DFT results

film of tetragonal Ti5Se4(110) on orthorhombic Al2TiO5(011) / r2SCAN+rVV10 / minimum distance across the interface d_min: 2.03 Å / interface dipole: 0.144 eV
P-4m2 AlInAs2(100) [zincblende (110)] on F-43m AlSb(100) / r2SCAN+rVV10 / minimum distance across the interface d_min: 2.40 Å / interface dipole: -0.746 eV
film of hexagonal Zr5Ge3(0001) on rhombohedral La2GeI2(0001) / r2SCAN+rVV10 / minimum distance across the interface d_min: 3.11 Å / interface dipole: -1.58 eV
film of orthorhombic Ta3N5(001) on cubic Si(111) / r2SCAN+rVV10 / minimum distance across the interface d_min: 1.77 Å
film of cubic Au(100) on orthorhombic Na2PtO2(011), coincidence cell 4 / r2SCAN+rVV10 / minimum distance across the interface d_min: 2.72 Å / interface dipole: 2.88 eV
film of orthorhombic Cu3Ge(001) on tetragonal TeO2(101) / r2SCAN+rVV10 / minimum distance across the interface d_min: 1.91 Å / interface dipole: 0.282 eV
film of orthorhombic ScSi(111) on trigonal SnSe2(0001) / r2SCAN+rVV10 / minimum distance across the interface d_min: 2.27 Å / interface dipole: -1.47 eV
film of cubic Au(111) on orthorhombic SrH2(100) / r2SCAN+rVV10 / minimum distance across the interface d_min: 1.68 Å / interface dipole: 1.60 eV